First-principles data

formula & system & functional & remark & ω_soft (E ∥ a) [cm^-1] & frequency of the b-polarised soft phonon [cm^-1] & soft TO mode frequency for E ∥ c [cm^-1] & proportion of the ionic dielectric response along a arising from the soft phonon & soft-mode fraction of the ionic dielectric constant along b & soft-mode fraction of the ionic dielectric tensor component ε_ion,cc \\
\hline
Ca-doped rutile TiO2 with 1 Ca replacing Ti and 2 interstitial H per 8 formula units & lowest arrangement found, stress-free, space group Cm, the ideal rutile cell's axes a ≤ b & r2SCAN+rVV10 & this method missed its lab check; undoped rutile TiO2 comes out much too soft & 182 & 155 & 108 & 0.41 & 0.12 & 0.15 \\